At the r2SCAN+rVV10 level, Mo(110) deposited on NbGa₃(001) shows a W_sep of 4.57 J/m^2, a shortest interatomic distance across the interface of 2.60 Å and a CPD of 0.239 eV.

At the r2SCAN+rVV10 level, c-BN(110) deposited on Y₂O₃(110) shows a W_sep of 1.88 J/m^2, a shortest interatomic distance across the interface of 1.47 Å and a potential step due to the interface dipole of 3.14 eV.

According to r2SCAN+rVV10, KCl(100) deposited on ZnSnSb₂(110), coincidence cell 3 has a W_sep of 0.217 J/m^2, a shortest interatomic distance across the interface of 2.65 Å and a potential step due to the interface dipole of -1.07 eV.

At the r2SCAN+rVV10 level, RuO₂(110) deposited on ScPt₃(100) shows a W_sep of 3.05 J/m^2, a shortest interatomic distance across the interface of 2.07 Å and a CPD of 0.843 eV.

At the r2SCAN+rVV10 level, P63/mmc Ti2InN(0001) on Im-3m Na(110) shows a W_sep of 1.49 J/m^2, a shortest interatomic distance across the interface of 2.97 Å and a CPD of 1.84 eV.

At the r2SCAN+rVV10 level, R-3c Al2O3(01-12) on R-3c IrF3(01-12), fit 3 shows a W_sep of 1.91 J/m^2, a shortest interatomic distance across the interface of 1.71 Å and a potential step due to the interface dipole of -2.29 eV.

At the r2SCAN+rVV10 level, RbLuS₂(0001) deposited on SrTiO₃(100) shows a W_sep of 0.501 J/m^2, a shortest interatomic distance across the interface of 2.90 Å and a potential step due to the interface dipole of -2.74 eV.

According to r2SCAN+rVV10, PtSi(101) deposited on TaP(103) has a W_sep of 2.16 J/m^2, a shortest interatomic distance across the interface of 2.29 Å and a CPD of 0.132 eV.

At the r2SCAN+rVV10 level, Im-3m Ta(100) on R-3c InF3(11-20) (remark: this method failed a lab check: work of separation) shows a W_sep of 2.91 J/m^2.

At the r2SCAN+rVV10 level, LaOCl(001) deposited on rhombohedral InSe(0001) shows a W_sep of 0.188 J/m^2, a shortest interatomic distance across the interface of 3.45 Å and a potential step due to the interface dipole of 0.0733 eV.

According to r2SCAN+rVV10, monoclinic MoO₂(010) deposited on rhombohedral Al₂O₃(0001) (remark: this method failed a lab check: work of separation) has a W_sep of 0.683 J/m^2.

According to r2SCAN+rVV10, Al(100) deposited on Sr₂TiO₄(001) (remark: this method failed a lab check: work of separation) has a W_sep of 1.35 J/m^2.

At the r2SCAN+rVV10 level, MgTe(112̄0) deposited on PbSb₂O₆(101̄2) shows a W_sep of 1.43 J/m^2, a shortest interatomic distance across the interface of 1.93 Å and a potential step due to the interface dipole of 0.397 eV.

At the r2SCAN+rVV10 level, Na₂O(110) deposited on Cu₃NbS₄(110) shows a W_sep of 1.07 J/m^2, a shortest interatomic distance across the interface of 1.80 Å and a potential step due to the interface dipole of -3.00 eV.

According to r2SCAN+rVV10, SrO(100) deposited on monoclinic Al₂O₃(100) has a W_sep of 0.783 J/m^2, a shortest interatomic distance across the interface of 1.90 Å and a potential step due to the interface dipole of -2.10 eV.

According to r2SCAN+rVV10, LiB₃O₅(100) deposited on TeO₃(011̄2) has a W_sep of 1.62 J/m^2, a shortest interatomic distance across the interface of 1.50 Å and a potential step due to the interface dipole of -1.88 eV.